Computed values

BiPd9Nb2 (P4/mmm, #123) was studied in r²SCAN, where its volume-specific absorption cross-section σ_abs/V of a small sphere in H₂O (400–700 nm) equals 9.5 μm²/μm³ and its volume-specific absorption cross-section σ_abs/V of a small sphere in H₂O (700–1350 nm) equals 3.2 μm²/μm³.
ZrZnCu2S4 (I-42m, #121) was studied in HSE, where its calculated E_g (direct) equals 2.14 eV and its bandgap calculated with spin–orbit coupling (SOC) equals 2.10 eV.
Within r²SCAN, CuNiNb (Imm2, #44) is found to have a ħω_p (intraband, unscreened) of 5.27 eV, a lowest unscreened intraband plasma energy over electric-field directions of 3.79 eV, a lowest plasmon energy of 15.60 eV, a solar energy absorption of an opaque layer of 40 %, a luminous transmittance of a 10 nm thick film of 19 % and a hyperbolic window width of 0.00 eV.
LaAuAsO (P4/nmm) was studied in r²SCAN, where its ħω_p (intraband, unscreened) equals 2.75 eV, its lowest unscreened intraband plasma energy over electric-field directions equals 1.78 eV, its lowest plasmon energy equals 1.49 eV, its above-plasmon transparency window width equals 0.91 eV, its solar energy absorption of an opaque layer equals 62 % and its luminous transmittance of a 10 nm thick film equals 71 %.